Calculated properties

* TiSiC₂ [P6₃mc]: GGA-PBEsol formation energy from the elements -0.09 eV/atom